DFT results

At the DFT-PBEsol level, Al<sub>3</sub>Rh<sub>3</sub>NiPd<sub>2</sub>Zn<sub>3</sub> (Imm2) shows an average bond length from Ni to its 8 closest atoms of 2.525 Å.
According to DFT-r2SCAN, Ca<sub>6</sub>NiPd<sub>2</sub>In<sub>3</sub> (Cmmm) has an average bond length from Ni to its 8 closest atoms of 3.024 Å.
At the DFT-r2SCAN level, Co<sub>3</sub>NiV<sub>2</sub>Si<sub>6</sub> (Fmm2) shows an average bond length from Ni to its 8 closest atoms of 2.344 Å.